formula & case & theory & remark & result \\
\hline
methylated amorphous SiO$_2$ with 2.8 Si-CH$_3$/nm² and 1.4 OH/nm² (model of SiOCH) & reaction C2H3O2* + N2H4 → AcOH + NHNH2* at a full inhibitor layer of acetic acid (bound by AcOH + OH* → C2H3O2* + H2O; 0.7 per nm²), 1.45 nm² supercell, gas pressure 10 Pa & transition-state theory on r²SCAN+rVV10 & this method missed its lab check on layers' densities and losses; a higher saddle may lie on the way; one patch of a glass that a learned potential made; the slab may have a lower form & Arrhenius activation energy of the reaction from the adsorbed state (250 °C) 0.68 eV; log10 of the prefactor of the reaction from the adsorbed state in s⁻¹ (250 °C) 12.6; log10 of the rate constant of the reaction from the adsorbed state in s⁻¹ (250 °C) 6.1; log10 of the reverse rate constant in s⁻¹ (250 °C) 9.8; log10 of the reaction probability per collision (250 °C) -6.9 \\
bare (100) face of TiN & reaction [C9H15N2]* + Ru(tmm)(CO)3 → [C9H15N2]Ru(tmm)(CO)2* + CO (Ru(tmm)(CO)3 = tricarbonyl(trimethylenemethane)ruthenium) at a full inhibitor layer of 1,3-diisopropylimidazol-2-ylidene (bound by IiPr → C9H15N2* + ½ H2; 1.7 per nm²), less one molecule per cell,, 1.78 nm² supercell, gas pressure 10 Pa & transition-state theory on rev-vdW-DF2//r²SCAN+rVV10 & not checked against measurements; a lower path may exist; an upper limit; from a constrained structure, not a true saddle; other bonds change too; the true top may be higher; with estimated vibrations & Arrhenius activation energy of the reaction from the adsorbed state (250 °C) 2.96 eV; log10 of the rate constant of the reaction from the adsorbed state in s⁻¹ (250 °C) -15.5; log10 of the reaction probability per collision (250 °C) -25.6 \\
bare Cu(111) & reaction C3H7O* + H2 → iPrOH + H* at a full inhibitor layer of isopropanol (bound by iPrOH → C3H7O* + ½ H2; 3.4 per nm²), 1.48 nm² cell, gas at 10 Pa & transition-state theory on r²SCAN+rVV10 & this method missed its lab check on layers' densities and losses & Arrhenius activation energy of the reaction from the adsorbed state (250 °C) 0.48 eV; log10 of the prefactor of the reaction from the adsorbed state in s⁻¹ (250 °C) 11.1; log10 of the rate constant of the reaction from the adsorbed state in s⁻¹ (250 °C) 6.5; log10 of the reverse rate constant in s⁻¹ (250 °C) 5.8; Arrhenius activation energy of desorption of the gaseous product (250 °C) 0.54 eV; log10 of the prefactor of desorption of the gaseous product in s⁻¹ (250 °C) 16.1 \\
HfO$_2$ (amorphous, 6.7 surface F per nm²) & reaction [C4H9S]* + Ru(tmm)(CO)3 → [C4H9S]Ru(tmm)(CO)2* + CO (Ru(tmm)(CO)3 = tricarbonyl(trimethylenemethane)ruthenium) at a full inhibitor layer of butanethiol (bound by BuSH + F* → C4H9S* + HF; 4.2 per nm²), 1.19 nm² supercell, gas pressure 10 Pa & transition-state theory on HSE06-D3(BJ)//r²SCAN+rVV10 & not checked against measurements; an unconfirmed saddle; one patch of a glass that a learned potential made; the slab has a lower form; with estimated vibrations & Arrhenius activation energy of the reaction from the adsorbed state (250 °C) 2.32 eV; log10 of the rate constant of the reaction from the adsorbed state in s⁻¹ (250 °C) -9.7; log10 of the reverse rate constant in s⁻¹ (250 °C) 8.6; log10 of the reaction probability per collision (250 °C) -21.7 \\
bare Ru(0001) surface & reaction Ru(tmm)(CO)3 → Ru(tmm)(CO)2* + CO* (Ru(tmm)(CO)3 = tricarbonyl(trimethylenemethane)ruthenium) at a full inhibitor layer of 1-hexene (bound by BuCHCH2 → C6H11* + ½ H2; 4.4 per nm²), 1.57 nm² supercell, gas pressure 10 Pa & transition-state theory on rev-vdW-DF2//r²SCAN+rVV10 & not checked against measurements; an unconfirmed saddle; the inhibitors move aside, over an unknown barrier; the top may be a constrained point on the way into the layer; with estimated vibrations & Arrhenius activation energy of the reaction from the adsorbed state (250 °C) 0.73 eV; log10 of the rate constant of the reaction from the adsorbed state in s⁻¹ (250 °C) 5.4; log10 of the reverse rate constant in s⁻¹ (250 °C) 10.7; log10 of the forward rate per site in s⁻¹, ignoring the reverse reaction (250 °C) -4.8 \\
bare W(110) surface & reaction Mo(PhEt)2 → C16H19Mo* + H* (by C-H scission; Mo(PhEt)2 = bis(ethylbenzene)molybdenum) at a full inhibitor layer of butanethiol (bound by BuSH → C4H9S* + ½ H2; 6.1 per nm²), 1.48 nm² supercell, gas pressure 10 Pa & transition-state theory on r²SCAN+rVV10 & not checked against measurements; a structure isn't fully relaxed; from a constrained structure, not a true saddle; the inhibitors move aside, over an unknown barrier; with estimated vibrations & Arrhenius activation energy of the reaction from the adsorbed state (250 °C) 5.81 eV; log10 of the prefactor of the reaction from the adsorbed state in s⁻¹ (250 °C) 11.6; log10 of the rate constant of the reaction from the adsorbed state in s⁻¹ (250 °C) -44.3; log10 of the reaction probability per collision (250 °C) -58.4 \\